crystal & system & functional & remark & result \\
\hline
aqueous Ge(OGeH$_{3}$)(OH)$_{2}$-OGeH$_{3}$ + H$_{3}$PO$_{4}$ reaction (Ge–O cleavage, GeO$_{2}$ cluster model) & 1 M etchant, 3 more waters treated explicitly, associative channel & r2SCAN-D4/SMD//B3LYP-D4 & this method missed its lab check; the change with temperature is unreliable & log10 k (Eyring, per bond, k in s⁻¹, 80 °C, 1 M etchant) 7.5; log10 k (Eyring, per bond, k in s⁻¹, 160 °C, 1 M etchant) 6.4 \\
rupture of the Si–Cl bond of the post-halogen-etch silicon model cluster Si(SiH$_{3}$)$_{3}$–Cl by H$_{3}$PO$_{4}$(aq) & 1 M etchant, 3 more waters treated explicitly, associative channel & PBE0-D3(BJ)/SMD//B3LYP-D4 & this method missed its lab check; the change with temperature is unreliable; rough, as its top isn't a saddle & log10 k (Eyring, per bond, k in s⁻¹, 80 °C, 1 M etchant) 3.8; log10 k (Eyring, per bond, k in s⁻¹, 160 °C, 1 M etchant) 3.4 \\
oxidative attack of aqueous H$_{2}$SO$_{5}$ on the Si–C bond of the Si(OH)F$_{2}$-CH$_{3}$ cluster used to model a low-κ organosilicate & multi-step oxidation pathway, 3 extra explicit waters, 1 mol L⁻¹ pre-associated etchant & LC-ωPBE-D3(BJ)/SMD//B3LYP-D4 & this method missed its lab check; the change with temperature is unreliable; B3LYP-D4 and ωB97M-V disagree, so the saddle may be misplaced & per-bond log10 TST rate (rate in s⁻¹) for 1 M preassociated etchant at T = 80 °C -14.0; per-bond log10 TST rate (rate in s⁻¹) for 1 M preassociated etchant at T = 130 °C -11.8 \\
cleavage of the Si–Si bond in the Si cluster model Si(SiH$_{3}$)(OH)$_{2}$-SiH$_{3}$ by HF in water & no extra explicit H2O, [etchant] = 1 M, direct route, no adduct & LC-ωPBE-D3(BJ)/SMD//B3LYP-D4 & this method missed its lab check; the change with temperature is unreliable & log10 k (Eyring, per bond, k in s⁻¹, 80 °C, 1 M etchant) -11.3 \\
the aqueous oxidation of the Ge-Si bond of GeH3-SiH3 (a cluster model of SiGe) by H2O2 with F⁻ & 3 further explicit waters, etchant at 1 mol/L, its parts already together, multistep oxidation & ωB97M-V/C-PCM//B3LYP-D4 & this method missed its lab check; the change with temperature is unreliable; ωB97M-V's barriers for Ge and SiGe are far above those from measured etch rates & per-bond log10 TST rate (rate in s⁻¹) for 1 M preassociated etchant at T = 80 °C -1.6 \\
Si–N bond-breaking reaction between OH⁻ and a cluster mimicking silicon nitride (Si(NH$_{2}$)$_{3}$-NH$_{2}$) under aqueous conditions & no explicit water beyond the model, etchant concentration 1 mol·L⁻¹, associative mechanism & r2SCAN-D4/SMD//B3LYP-D4 & this method missed its lab check; the change with temperature is unreliable; with so few waters the barrier may be far off; ωB97M-V's Si-N barriers are far below those from measured etch rates & log10 k (Eyring, per bond, k in s⁻¹, 80 °C, 1 M etchant) 1.3 \\
aqueous Zr(OH)$_{3}$-OZr(OH)$_{3}$ + H$_{2}$SO$_{4}$ reaction (Zr–O cleavage, ZrO$_{2}$ cluster model) & explicit solvation by 3 extra waters, 1 molar etchant in preassociated form, bond from metal to entering group formed first & PBE0-D3(BJ)/SMD//B3LYP-D4 & this method missed its lab check; the metal has fewer neighbors than in many solids, so may react far more easily than its film; the metal may hold too few waters; ωB97M-V's barriers on metals are below measured ones; forms with a further bridge, which can be much lower, were left out & per-bond log10 TST rate (rate in s⁻¹) for 1 M preassociated etchant at T = 25 °C 4.9 \\
H$_{2}$O$_{2}$-mediated Ge–O bond scission in the GeO$_{2}$ model cluster Ge(OH)F$_{2}$-OGe(OH)$_{3}$ in water without cleavage of the etchant's O–O bond & 1 M etchant, 3 more waters treated explicitly, associative channel & r2SCAN-D4/SMD//B3LYP-D4 & this method missed its lab check; another of the molecules may react from a side branch more easily & log10 k (Eyring, per bond, k in s⁻¹, 25 °C, 1 M etchant) 8.5 \\
acid hydrolysis of the In–N bond in the InN cluster model In(OH)$_{2}$(H$_{2}$O)-NHIn(OH)$_{2}$(H$_{2}$O) by aqueous H$_{3}$O⁺ & with 3 extra water molecules treated explicitly, 1 mol L⁻¹ etchant, via hydrolysis & LC-ωPBE-D3(BJ)/SMD//B3LYP-D4 & this method missed its lab check; the change with temperature is unreliable; the metal has fewer neighbors than in many solids, so may react far more easily than its film; the metal may hold too few waters; ωB97M-V's barriers on metals are below measured ones; forms with a further bridge, which can be much lower, were left out & log10 k (Eyring, per bond, k in s⁻¹, 80 °C, 1 M etchant) 0.6; log10 k (Eyring, per bond, k in s⁻¹, 160 °C, 1 M etchant) 3.0 \\
Si–N bond-breaking reaction between OH⁻ and a cluster mimicking silicon nitride (Si(NH$_{2}$)$_{2}$(OH)-NHSiH$_{3}$) under aqueous conditions & 1 M etchant, 4 more waters treated explicitly, associative channel & r2SCAN-D4/SMD//B3LYP-D4 & this method missed its lab check; the change with temperature is unreliable; ωB97M-V's Si-N barriers are far below those from measured etch rates & log10 k (Eyring, per bond, k in s⁻¹, 80 °C, 1 M etchant) 4.4 \\
aqueous H$_{2}$O$_{2}$ with HF oxidizing the Si-Si bond of the Si native-oxide model cluster SiH(OSiH$_{3}$)(SiH$_{3}$)-SiH$_{3}$ & multi-step oxidation pathway, 3 extra explicit waters, 1 mol L⁻¹ pre-associated etchant & ωB97M-V/C-PCM//B3LYP-D4 & this method missed its lab check; the change with temperature is unreliable & per-bond log10 TST rate (rate in s⁻¹) for 1 M preassociated etchant at T = 80 °C -5.9 \\
the aqueous cleavage of the Si-C bond of SiF3-CH2SiH3 (a cluster model of SiC or SiCO) by F⁻ with NH4⁺ & 3 further explicit waters, etchant at 1 mol/L, its parts already together, associative path & PBE0-D3(BJ)/SMD//B3LYP-D4 & this method missed its lab check; the change with temperature is unreliable & per-bond log10 TST rate (rate in s⁻¹) for 1 M preassociated etchant at T = 80 °C -5.9 \\
aqueous oxidation of the Si-P bond of SiH2(OH)-PH2 (a cluster model of phosphorus-doped silicon) by ClO⁻ & 3 extra explicit H2O, [etchant] = 1 M, multistep oxidation pathway & LC-ωPBE-D3(BJ)/SMD//B3LYP-D4 & this method missed its lab check; the change with temperature is unreliable; only the oxidant's O transfer was searched, and its Cl transfer may be much faster & log10 k (Eyring, per bond, k in s⁻¹, 80 °C, 1 M etchant) 1.6 \\
the aqueous cleavage of the Y-O bond of Y(OH)2(H2O)-OSi(OH)3 (a cluster model of a silicate of Y) by HF & 3 further explicit waters, etchant at 1 mol/L, a path on which the metal first binds the new group & r2SCAN-D4/SMD//B3LYP-D4 & this method missed its lab check; the change with temperature is unreliable; the metal has fewer neighbors than in many solids, so may react far more easily than its film; the metal may hold too few waters; ωB97M-V's barriers on metals are below measured ones; forms with a further bridge, which can be much lower, were left out & log10 k (Eyring, per bond, k in s⁻¹, 80 °C, 1 M etchant) 8.4 \\
the aqueous cleavage of the Ga-O bond of GaCl2(H2O)-OGa(OH)2(H2O) (a cluster model of Ga2O3) by HF & 3 further explicit waters, etchant at 1 mol/L, a path on which the metal first binds the new group & LC-ωPBE-D3(BJ)/SMD//B3LYP-D4 & this method missed its lab check; the change with temperature is unreliable; the metal has fewer neighbors than in many solids, so may react far more easily than its film; the metal may hold too few waters; ωB97M-V's barriers on metals are below measured ones; forms with a further bridge, which can be much lower, were left out & log10 k (Eyring, per bond, k in s⁻¹, 80 °C, 1 M etchant) 8.0 \\
Si–O bond rupture in Si(OH)$_{3}$-OH on reaction with H$_{3}$PO$_{4}$ in aqueous medium & 1 M etchant, 6 more waters treated explicitly, associative channel & LC-ωPBE-D3(BJ)/SMD//B3LYP-D4 & this method missed its lab check; the change with temperature is unreliable & log10 k (Eyring, per bond, k in s⁻¹, 80 °C, 1 M etchant) 1.4; log10 k (Eyring, per bond, k in s⁻¹, 160 °C, 1 M etchant) 1.5 \\